Formula	Space group	Case	Method	Remark	Result
SmMnTeO6	Cc, monoclinic	-	HSE06	4f moments left out	max abs(m) in Mn atomic spheres 3.34 μ_B
La12Ir5Pt2	C2/m, monoclinic	Ir-193 Mossbauer data	r2SCAN	-	⟨δ⟩ relative to Ir metal 3.28 mm/s
CaMgPtGa2	Imm2, orthorhombic	-	r2SCAN	-	Ca 3d PDOS at E_F (states/eV/Ca atom) 0.47; Pt 5d PDOS at E_F (states/eV/Pt atom) 0.28; Ga 4s PDOS at E_F (states/eV/Ga atom) 0.059; Ga 4p PDOS at E_F (states/eV/Ga atom) 0.63
C10H7Br3N2O	P-1, triclinic	-	HSE06	-	theoretical band gap E_g 3.01 eV
NiPtGeO6	P-31c	-	r2SCAN+U	-	mean Ni Bader volume 8.8 Å^3; mean Pt Bader volume 11.7 Å^3; mean Ge Bader volume 6.0 Å^3; mean O Bader volume 11.0 Å^3
Zr6Co16Ge7	Fm-3m, cubic	-	r2SCAN	-	Zr 4d orbital occupancy per atom 3.1; band center ε_4d − E_F of occupied Zr states -2.31 eV; Co 3d orbital occupancy per atom 7.9; band center ε_3d − E_F of occupied Co states -2.17 eV; Ge 4s orbital occupancy per atom 1.3; band center ε_4s − E_F of occupied Ge states -10.07 eV
Sc4Ti2Ge3C3	C2/c	-	r2SCAN	-	mean Sc Bader volume 10.5 Å^3; mean Ti Bader volume 9.4 Å^3; mean Ge Bader volume 25.3 Å^3; mean C Bader volume 15.9 Å^3
V2MoTe6	C2/m, monoclinic	-	r2SCAN+rVV10	-	ρ × λ (worst axis) 518 ×10⁻¹⁶ Ω m²
Ba2GaGeAs	P21/m, monoclinic	-	r2SCAN+rVV10	-	Ba 5d PDOS at E_F (states/eV/Ba atom) 0.028; Ga 4s PDOS at E_F (states/eV/Ga atom) 0.00; Ga 4p PDOS at E_F (states/eV/Ga atom) 0.037; Ge 4s PDOS at E_F (states/eV/Ge atom) 0.00; Ge 4p PDOS at E_F (states/eV/Ge atom) 0.011; As 4s PDOS at E_F (states/eV/As atom) 0.00
BaNbO(IO3)5	Cc, monoclinic	-	r2SCAN	-	Ba 5p orbital occupancy per atom 5.9; DOS-weighted average of E − E_VBM over occupied Ba 5p states -9.82 eV; Nb 4d orbital occupancy per atom 2.6; DOS-weighted average of E − E_VBM over occupied Nb 4d states -3.46 eV; I 5p orbital occupancy per atom 2.2; DOS-weighted average of E − E_VBM over occupied I 5p states -4.88 eV
Sc3Zn11	Immm, orthorhombic	-	r2SCAN	-	real dielectric function ε_1(633 nm) -6.2; imaginary dielectric function ε_2(633 nm) 16
MgIn19	P4/mmm	-	r2SCAN	-	mean Bader charge on magnesium atoms 1.41 e; mean Bader charge on indium atoms -0.07 e
K2In3	I4/mmm, tetragonal	-	r2SCAN	-	energy above the convex hull 1 meV per atom; cohesion energy 2.05 eV atom⁻¹; ρ 3.92 g/cm3
β-lutetium disilicate	-	-	r2SCAN	-	EFG V_zz (Lu) 20.4 ×10²¹ V/m²; η_Q(Lu) 0.58; magnitude of the Lu quadrupole coupling constant 1718 MHz; highest Lu NQR frequency 355 MHz; EFG V_zz (Si) 2.05 ×10²¹ V/m²; η_Q(Si) 0.38
ScIn2	Pnma, orthorhombic	-	r2SCAN	-	nearest-neighbour bond length d(Sc–In) 3.02 Å; NN In–In separation 3.07 Å
LaAlF6	Fm-3m, cubic	-	r2SCAN + spin-orbit coupling	-	Δ_SO 0.032 eV; valence-band spin splitting 0.00 meV; spin-splitting coefficient α_VB 0.00 eV Å; spin splitting Δ_CB 0.00 meV; conduction-band spin-splitting constant α 0.00 eV Å
PtTiF6	C2/m	-	HSE06	-	theoretical smallest direct gap 3.17 eV; theoretical E_gap with SO coupling 2.87 eV; theoretical minimum vertical band gap in the presence of SOC 2.96 eV
Zn3Al2SeS5	R3, rhombohedral	-	r2SCAN + spin-orbit coupling	-	valence-band spin splitting 41 meV; spin splitting Δ_CB 0.00 meV; conduction-band spin-splitting constant α 0.10 eV Å
Ti4Ru3Zn	Pmmm, orthorhombic	-	r2SCAN	-	mean Ti Bader volume 9.7 Å^3; mean Ru Bader volume 20.6 Å^3; mean Zn Bader volume 16.4 Å^3
ordered Ba0.8Sr0.2Cl2	I4/m, tetragonal	-	r2SCAN+rVV10	-	electron eff. mass (ab plane) 1.4 m_0; effective electron mass in the c direction 0.91 m_0
Y3SnS6	Cmc21, orthorhombic	-	r2SCAN	-	DOS at E_F with SOC 0.12 per eV per atom
CsAlP2Se3S4	C2, monoclinic	-	r2SCAN+rVV10	-	heat of formation -0.69 eV atom⁻¹
Ir2SnSi	Pmmn	-	r2SCAN	-	compression modulus 195 GPa
Zr3CBi	Cmmm	-	r2SCAN	-	wavelength of the reflectance dip 440 nm; R at the reflectance dip 40 %